Computed values

At the r²SCAN+rVV10 level, LiYF4(112) with a Hf(0001) overlayer (remark: this method failed a lab check: a work of adhesion's change between two substrates) shows a W_sep of 0.910 J/m², an interfacial work of adhesion (bounded above by 2γ of the metal) of 0.911 J/m² and an equilibrium wetting angle θ_eq of 125 °.